Simulation summary

crystal, space group, case, functional, remark, result, observed
monoclinic ordered CdI1.25Br0.75, Pm, -, HSE06+D3, -, density 5.284 g/cm^3; nearest-neighbor distance averaged over all atoms 2.886 Å; unit-cell parameter a 7.212 Å; b 4.199 Å; c-axis length 13.89 Å; angle between the a and c axes of the conventional cell 98.49 degrees, -
MgLaSn, P63/mmc, "neutral Mg vacancy, 36-atom cell", HSE06, -, DOS near EF (about ±0.4 eV) 0.423 states/eV per atom, -
tetragonal HgCdMg2Te4, I-4, "neutral Mg vacancy defect (site 2 of 2), 32-atom cell, from the pure elements", HSE06, doubtful: it includes the strain energy of another functional's geometry, defect formation energy 4.46 eV, -
rhombohedral ordered AlP0.2Sb0.8, R3m, -, LDA, doubtful: the gap is so narrow that the bands may be inverted, hole effective mass mh* harmonically averaged over directions 0.189 mₑ, -
beta-Sr2GeN2, -, -, rev-vdW-DF2, -, theoretical band gap Eg 0.00 eV, -
orthorhombic Ag2AuPt, Pmm2, "neutral Ag vacancy defect (next to 6 Ag, 2 Au and 4 Pt), 32-atom cell", r²SCAN, -, average displacement of first-nearest-neighbor atoms away from the defect site -0.042 Å; maximum host-atom displacement 0.166 Å, -
tetragonal Rh3ScY2, P4/mmm, -, PBEsol, without LO-TO splitting, highest optical phonon frequency at Γ 273 1/cm, -
monoclinic ZrSiP2, Pm, "Si-site Sn, 25% Sn", r²SCAN, -, unit-cell parameter a 3.724 Å; b 3.718 Å; c-axis length 5.407 Å; average distance from the dopant site to its 3 nearest neighbors 2.508 Å; relative change in mean atomic volume 3.754 %, -
tetragonal HfSiO4, I41/amd, "Si-site Fe, 1 in 8", r²SCAN, "doubtful: the run may have ended in a false, metastable or unconverged electronic or spin state", theoretical largest spacing between adjacent energy levels near the Fermi level 2.191 eV; theoretical HOMO-LUMO gap 0.000 eV, undoped HfSiO4 (amorphous): band gap 6.0 eV
wurtzite InAs, P63mc, "Ru substituting for In, 12.5% Ru", SOGGA, -, theoretical HOMO-LUMO gap 0.000 eV, -
monoclinic Al2GaSb3, P2, -, HSE06, -, theoretical largest spacing between adjacent energy levels near the Fermi level 1.278 eV; theoretical HOMO-LUMO gap 1.278 eV, -
trigonal Ni3CoFe2, P-3m1, -, MACE-MPA-0 (machine-learned potential), -, ΔEf 0.02 eV atom⁻¹, -
hexagonal Al3MnSc3Si2(10-10) slab, P-62m, 17.1 Å film, PBEsol, not the ground state, DOS near EF (about ±0.2 eV) 0.644 states/eV per atom; spin polarization near the Fermi level -43.43 %; max. atomic spin moment ms 1.663 Bohr magnetons, -
NiAgF2, R-3m, "(11-20) surface, 8.7 Å film", SevenNet-l3i5 (machine-learned potential), -, E_surf 0.62 J/m2, -
monoclinic ordered In0.5Al0.5Sb, Pm, "In-site Ga (site 3 of 3), 1 in 12", HSE06, -, substitution energy -0.02 eV, -
TiP-type MoC, -, "Mo-site vanadium (site 1 of 2), 1 in 16", PBEsol, -, substitution energy 0.27 eV, -
trigonal HgLiKF6, P312, -, PET-MAD-S 1.6 (machine-learned potential), -, lowest Γ-point phonon frequency excluding acoustic modes (imaginary reported as negative) 88.52 1/cm, -
monoclinic TiHf2Se4Te2, Cm, "nanosheet, 1 layer", r²SCAN+D3(BJ), -, DOS near EF (about ±0.2 eV) 0.217 states/eV per atom, -
tetragonal CuPd2Ta, I4/mmm, "neutral Pd vacancy defect, 32-atom cell", HSE06, -, DOS near EF (about ±0.4 eV) 0.354 states/eV per atom, -
tetragonal Ir8V(110) slab, I4/mmm, 11.4 Å film, r²SCAN, -, E_vac − EF 5.32 eV, -
hexagonal Hf4C2SbAs, P-6m2, "Hf-site Nb (site 1 of 2), 1 in 16", PBEsol, -, substitution energy 0.53 eV, -
orthorhombic Al2MgO4, Cmcm, "Mg-site Zr, 1 in 6", SCAN+rVV10, -, theoretical largest spacing between adjacent energy levels near the Fermi level 4.630 eV; theoretical HOMO-LUMO gap 0.000 eV, -
tetragonal Pd4RhCa5(110) slab, P4/mmm, 7.4 Å film, HSE06, doubtful: it includes the strain energy of another functional's geometry, E_surf 0.83 J/m2, -
SnSe3, P21/m, "(100) surface, 11.2 Å film", rev-vdW-DF2, -, theoretical Eg^dir 0.384 eV, -